DFT-PBEsol run on Cu3Al3SeS5 (P31m) finished: ΔEf = -0.67 eV per atom
MS0 run on monoclinic Ba2Bi2O2TeS2 (C2/m) (remark: doubtful: it includes the strain energy of another functional's geometry) finished: ΔEf = -1.55 eV per atom
rev-vdW-DF2 run on ScPd2Sb (I4/mmm) (remark: doubtful: it includes the strain energy of another functional's geometry) finished: ΔEf = -0.76 eV per atom
PET-MAD-S 1.6 (machine-learned potential) run on orthorhombic Pb2CdSSe2 (Imm2) finished: ΔEf = -0.67 eV per atom
optB88-vdW run on L10 TaIr finished: ΔEf = -0.62 eV per atom
DFT-PBEsol run on trigonal Mg-Ir-Cu compound Mg6IrCu2 (P-3m1) finished: ΔEf = -0.05 eV per atom
DFT-r2SCAN run on Hf3TiN3 (R3m) finished: ΔEf = -1.61 eV per atom
optB86b-vdW run on tetragonal BSi2As (I-42d) (remark: doubtful: it includes the strain energy of another functional's geometry) finished: ΔEf = -0.05 eV per atom